Simulation summary

crystal & symmetry & method & result & experimental value \\
\hline
CsPd6B2 & P-31m & DFT-r2SCAN & ρ 7.08 g cm⁻³; energy relative to competing phases 135 meV/atom; crystal binding energy relative to isolated atoms 4.29 eV/atom; electronic DOS g(EF) 0.30 per eV per atom & - \\
Re2C & P6_3/mmc & DFT-PBEsol & ρ 18.68 g cm⁻³; electronic DOS g(EF) 0.25 per eV per atom & - \\
(N2O4)(Br2) & P-1 & r2SCAN+D4 & ρ 2.73 g cm⁻³; energy relative to competing phases 29 meV/atom & - \\
Ti2PbC MAX phase & - & DFT-r2SCAN & ρ 8.39 g cm⁻³; crystal binding energy relative to isolated atoms 5.63 eV/atom; electronic DOS g(EF) 0.513 per eV per atom & density 8.55 g/cm³ (theoretical density from lattice parameters) \\
rhombohedral perovskite KNbO3 & - & DFT-r2SCAN & ρ 4.59 g cm⁻³; crystal binding energy relative to isolated atoms 5.94 eV/atom & KNbO3 (Amm2): density 4.59 g/cm³ (298 K) \\
MnCoRhGe & F-43m & DFT-r2SCAN & ρ 9.39 g cm⁻³; crystal binding energy relative to isolated atoms 4.74 eV/atom; electronic DOS g(EF) 0.27 per eV per atom & - \\
LiPaP2 & P21/c & r2SCAN+rVV10 & ρ 6.53 g cm⁻³; energy relative to competing phases 68 meV/atom; crystal binding energy relative to isolated atoms 4.93 eV/atom & - \\
SrBe(CO3)2 & C2 & r2SCAN+rVV10 & ρ 3.37 g cm⁻³; energy relative to competing phases 32 meV/atom; crystal binding energy relative to isolated atoms 6.10 eV/atom & - \\
PbSeO3 & R3m & r2SCAN+rVV10 & ρ 6.77 g cm⁻³; energy relative to competing phases 43 meV/atom; crystal binding energy relative to isolated atoms 3.99 eV/atom & PbSeO3 (monoclinic, P21/m): density 7 g/cm³ (298 K) \\
Ag2InS2I & Cmc2_1 & r2SCAN+rVV10 & ρ 5.53 g cm⁻³; crystal binding energy relative to isolated atoms 3.21 eV/atom & - \\
NaZr2NbN4 & Cmmm & DFT-HSE06 & ρ 6.37 g cm⁻³ & - \\
MgAg3 & P6_3/mmc & DFT-r2SCAN & ρ 8.27 g cm⁻³; energy relative to competing phases -6 meV/atom; crystal binding energy relative to isolated atoms 2.71 eV/atom; electronic DOS g(EF) 0.24 per eV per atom & - \\
ordered Ba0.5Sr0.5O & I4_1/amd & DFT-r2SCAN & ρ 5.54 g cm⁻³; energy relative to competing phases 29 meV/atom; crystal binding energy relative to isolated atoms 5.22 eV/atom & - \\
La2Ni3Ru3B4 & P6/mmm & DFT-r2SCAN & ρ 8.73 g cm⁻³; crystal binding energy relative to isolated atoms 5.83 eV/atom; electronic DOS g(EF) 0.637 per eV per atom & - \\
Y3CH2Cl2 & P3m1 & DFT-PBE & ρ 3.79 g cm⁻³; energy relative to competing phases 50 meV/atom; crystal binding energy relative to isolated atoms 4.68 eV/atom; electronic DOS g(EF) 0.33 per eV per atom & - \\
YOCl & R-3m & vdW-DF3-opt2 & ρ 4.08 g cm⁻³; energy relative to competing phases -110 meV/atom & - \\